{"compound": "amorphous InGaZnO4", "system": "20 non-hydroxyl O atoms (those within 4 Å of the defect) at an O vacancy holding two H (charge +2; as one H on metal and a hydroxyl; the missing O was bonded to 2 In, 1 Ga and 1 Zn; nearest metals Ga at 2.0 Å, In at 2.2 Å, Zn at 2.5 Å, In at 2.5 Å and Zn at 3.2 Å)", "method": "DFT-r2SCAN", "remark": "not checked against measurements; a learned potential made the glass; without the cell's charged background, about 0.2 eV higher per unit of positive charge", "average initial-state O 1s BE shift vs. the same atoms in the defect-free cell [eV]": 0.17}
{"compound": "amorphous In-Ga-Zn oxide (In:Ga:Zn = 2:1:1)", "system": "99 O atoms, defect-free, quenched sample 4", "method": "DFT-r2SCAN", "remark": "not checked against measurements; a learned potential made the glass", "mean O 1s core-level binding-energy shift for the 4 sites with 1 In, 1 Ga and 1 Zn nearest neighbors (initial state, relative to the mean of all O sites) [eV]": -0.28, "mean O 1s core-level binding-energy shift for the 5 sites with 1 In, 1 Ga and 2 Zn nearest neighbors (initial state, relative to the mean of all O sites) [eV]": 0.22}
{"compound": "amorphous In-Ga-Zn oxide (In:Ga:Zn = 4:2:3)", "system": "12 O atoms (those within 4 Å of the defect) at an O vacancy (charge 0; the missing O was bonded to 4 In; nearest metals In at 2.2 Å, In at 2.2 Å, In at 2.4 Å, In at 2.4 Å and In at 3.1 Å)", "method": "DFT-r2SCAN", "remark": "not checked against measurements; a learned potential made the glass", "average initial-state O 1s BE shift vs. the same atoms in the defect-free cell [eV]": 0.06}
{"compound": "amorphous oxide with a metal composition of In:Ga:Zn = 2:2:1", "system": "98 O atoms, quenched, defect-free, sample ID 8", "method": "DFT-r2SCAN", "remark": "not checked against measurements; a learned potential made the glass", "initial-state O 1s BE shift vs. the overall O mean, averaged over the 5 atoms with 2 Ga and 1 Zn nearest neighbors [eV]": 0.18, "mean initial-state ΔEB(O 1s) for the 3 sites with O–Ga coordination number 3 (zero at the mean of all O sites) [eV]": 0.45, "initial-state O 1s BE shift vs. the overall O mean, averaged over the 3 atoms with 1 Ga and 2 Zn nearest neighbors [eV]": 0.00, "initial-state O 1s BE shift vs. the overall O mean, averaged over the 13 atoms with 2 In and 1 Ga nearest neighbors [eV]": -0.21, "initial-state O 1s BE shift vs. the overall O mean, averaged over the 3 atoms with 2 In and 2 Ga nearest neighbors [eV]": 0.17, "mean O 1s core-level binding-energy shift for the 7 sites with 2 In, 1 Ga and 1 Zn nearest neighbors (initial state, relative to the mean of all O sites) [eV]": -0.13}
{"compound": "amorphous oxide with a metal composition of In:Ga:Zn = 3:1:2", "system": "13 O atoms (those within 4 Å of the defect) at an O vacancy holding one H (charge +1; as H on metal; the missing O was bonded to 3 In and 1 Ga; nearest metals In at 2.0 Å, In at 2.2 Å, In at 2.3 Å, Ga at 2.8 Å and Zn at 3.2 Å)", "method": "DFT-r2SCAN", "remark": "not checked against measurements; a learned potential made the glass; without the cell's charged background, about 0.2 eV higher per unit of positive charge", "average initial-state O 1s BE shift vs. the same atoms in the defect-free cell [eV]": 0.07}
{"compound": "amorphous indium-zinc oxide (2:1 In:Zn)", "system": "11 O atoms (those within 4 Å of the defect) at an O vacancy (charge 0; the missing O was bonded to 3 In; nearest metals In at 1.6 Å, In at 2.0 Å, In at 2.3 Å, In at 3.6 Å and In at 3.6 Å)", "method": "DFT-r2SCAN", "remark": "not checked against measurements; a learned potential made the glass; it may ionize in a larger cell", "average initial-state O 1s BE shift vs. the same atoms in the defect-free cell [eV]": 0.05}
{"compound": "amorphous Ga2O3", "system": "12 O atoms (those within 4 Å of the defect) at an O vacancy (charge 0; the missing O was bonded to 3 Ga; nearest metals Ga at 1.2 Å, Ga at 1.9 Å, Ga at 2.5 Å, Ga at 3.3 Å and Ga at 3.4 Å)", "method": "DFT-r2SCAN", "remark": "not checked against measurements; a learned potential made the glass; includes a lasting rearrangement of the glass", "average initial-state O 1s BE shift vs. the same atoms in the defect-free cell [eV]": 0.15}